Simulation summary

With r²SCAN + spin-orbit coupling, we obtain for electrons in RbBS2 (space group R-3c) a thermopower S with 1e+18 carriers/cm³ at 900 K of -773 μV K⁻¹, a thermopower S with 1e+19 carriers/cm³ at 900 K of -574 μV K⁻¹, a thermopower S with 1e+20 carriers/cm³ at 900 K of -376 μV K⁻¹ and a thermopower S with 1e+21 carriers/cm³ at 900 K of -174 μV K⁻¹.
Calculations on mobile holes (h⁺) in AuS (space group C2/m) with HSE06 + spin-orbit coupling yield a thermopower S with 1e+18 carriers/cm³ at 900 K of 515 μV K⁻¹, a thermopower S with 1e+19 carriers/cm³ at 900 K of 484 μV K⁻¹, a thermopower S with 1e+20 carriers/cm³ at 900 K of 294 μV K⁻¹ and a thermopower S with 1e+21 carriers/cm³ at 900 K of 135 μV K⁻¹.
Calculations on conduction-band electrons in Pt₉Cu₃B₅ (space group P6̄2m) with HSE06 + spin-orbit coupling yield a thermopower S with 1e+18 carriers/cm³ at 900 K of -23 μV K⁻¹, a thermopower S with 1e+19 carriers/cm³ at 900 K of -22 μV K⁻¹, a thermopower S with 1e+20 carriers/cm³ at 900 K of -22 μV K⁻¹ and a thermopower S with 1e+21 carriers/cm³ at 900 K of -20 μV K⁻¹.
Calculations on mobile holes (h⁺) in MgAgAs-type ErPdSb with HSE06 hybrid DFT yield a thermopower S with 1e+18 carriers/cm³ at 900 K of 97 μV K⁻¹, a thermopower S with 1e+19 carriers/cm³ at 900 K of 200 μV K⁻¹ and a thermopower S with 1e+20 carriers/cm³ at 900 K of 170 μV K⁻¹.
With HSE06 + spin-orbit coupling, we obtain for conduction-band electrons in AgPF₆ (space group Fm3̄m) a thermopower S with 1e+18 carriers/cm³ at 900 K of -578 μV K⁻¹, a thermopower S with 1e+19 carriers/cm³ at 900 K of -380 μV K⁻¹ and a thermopower S with 1e+20 carriers/cm³ at 900 K of -192 μV K⁻¹.
Calculations on mobile holes (h⁺) in TiP₂O₆F₂ (space group P3̄m1) with r²SCAN + spin-orbit coupling yield a thermopower S with 1e+18 carriers/cm³ at 900 K of 740 μV K⁻¹, a thermopower S with 1e+19 carriers/cm³ at 900 K of 542 μV K⁻¹, a thermopower S with 1e+20 carriers/cm³ at 900 K of 343 μV K⁻¹ and a thermopower S with 1e+21 carriers/cm³ at 900 K of 149 μV K⁻¹.
Calculations on conduction-band electrons in BaSr₂GaO₄F (space group I4/mcm) with r²SCAN + spin-orbit coupling yield a thermopower S with 1e+18 carriers/cm³ at 900 K of -524 μV K⁻¹, a thermopower S with 1e+19 carriers/cm³ at 900 K of -327 μV K⁻¹ and a thermopower S with 1e+20 carriers/cm³ at 900 K of -148 μV K⁻¹.
With r²SCAN + spin-orbit coupling, we obtain for holes in Ag3PSe4 (space group I-42m) (remark: The undoped crystal's own electrons and holes change the coefficient by 10 μV/K or more up to 10¹⁸ per cm³ at 600 K and up to 10¹⁹ at 900 K, and the second set's often at heavier doping and lower temperature too. Those values, of which some even have their sign reversed, hang on the gap, and on giving electrons and holes the same relaxation time. r2SCAN usually makes a gap too narrow. HSE06 gives these bands a gap of 1.29 eV) a thermopower S with 1e+18 carriers/cm³ at 900 K of -141 μV K⁻¹, a thermopower S with 1e+19 carriers/cm³ at 900 K of 470 μV K⁻¹, a thermopower S with 1e+20 carriers/cm³ at 900 K of 393 μV K⁻¹ and a thermopower S with 1e+21 carriers/cm³ at 900 K of 198 μV K⁻¹.
With r²SCAN + spin-orbit coupling, we obtain for holes in PKU-5 (Al4B6O15) a thermopower S with 1e+18 carriers/cm³ at 900 K of 792 μV K⁻¹, a thermopower S with 1e+19 carriers/cm³ at 900 K of 593 μV K⁻¹, a thermopower S with 1e+20 carriers/cm³ at 900 K of 394 μV K⁻¹ and a thermopower S with 1e+21 carriers/cm³ at 900 K of 191 μV K⁻¹.
Calculations on mobile holes (h⁺) in Sn(NH₂)₂F₂ (space group C2/m) with HSE06 + spin-orbit coupling yield a thermopower S with 1e+18 carriers/cm³ at 900 K of 773 μV K⁻¹, a thermopower S with 1e+19 carriers/cm³ at 900 K of 574 μV K⁻¹, a thermopower S with 1e+20 carriers/cm³ at 900 K of 376 μV K⁻¹ and a thermopower S with 1e+21 carriers/cm³ at 900 K of 173 μV K⁻¹.
With r²SCAN + spin-orbit coupling, we obtain for mobile holes (h⁺) in Bi₂Hg₃S₂Cl₈ (space group C2/m) a thermopower S with 1e+18 carriers/cm³ at 900 K of 766 μV K⁻¹, a thermopower S with 1e+19 carriers/cm³ at 900 K of 568 μV K⁻¹, a thermopower S with 1e+20 carriers/cm³ at 900 K of 370 μV K⁻¹ and a thermopower S with 1e+21 carriers/cm³ at 900 K of 173 μV K⁻¹.
Calculations on electrons in ZnIn2TeSe3 (space group P1) with HSE06 + spin-orbit coupling yield a thermopower S with 1e+18 carriers/cm³ at 900 K of -403 μV K⁻¹, a thermopower S with 1e+19 carriers/cm³ at 900 K of -216 μV K⁻¹ and a thermopower S with 1e+20 carriers/cm³ at 900 K of -92 μV K⁻¹.
With HSE06 + spin-orbit coupling, we obtain for conduction-band electrons in AgGaTe₂ (space group I4̄2d) a thermopower S with 1e+18 carriers/cm³ at 900 K of -362 μV K⁻¹, a thermopower S with 1e+19 carriers/cm³ at 900 K of -186 μV K⁻¹ and a thermopower S with 1e+20 carriers/cm³ at 900 K of -111 μV K⁻¹.
Calculations on conduction-band electrons in Ag₃(SO₄)F (space group P4̄3m) with HSE06 + spin-orbit coupling yield a thermopower S with 1e+18 carriers/cm³ at 900 K of -532 μV K⁻¹, a thermopower S with 1e+19 carriers/cm³ at 900 K of -336 μV K⁻¹ and a thermopower S with 1e+20 carriers/cm³ at 900 K of -154 μV K⁻¹.
Calculations on electrons in NdZnAsO (space group P4/nmm) with r²SCAN + spin-orbit coupling yield a thermopower S with 1e+18 carriers/cm³ at 900 K of -525 μV K⁻¹, a thermopower S with 1e+19 carriers/cm³ at 900 K of -336 μV K⁻¹ and a thermopower S with 1e+20 carriers/cm³ at 900 K of -179 μV K⁻¹.
Calculations on conduction-band electrons in AsOF (space group Cc) with r²SCAN + spin-orbit coupling yield a thermopower S with 1e+18 carriers/cm³ at 900 K of -753 μV K⁻¹, a thermopower S with 1e+19 carriers/cm³ at 900 K of -555 μV K⁻¹, a thermopower S with 1e+20 carriers/cm³ at 900 K of -359 μV K⁻¹ and a thermopower S with 1e+21 carriers/cm³ at 900 K of -177 μV K⁻¹.